Calculated properties

r2SCAN+rVV10 gives Mg3Si4O10(OH)2 [P-1] a repeat distance per layer in the bulk of 9.19 Å and a minimum interlayer atom–atom distance of 2.97 Å.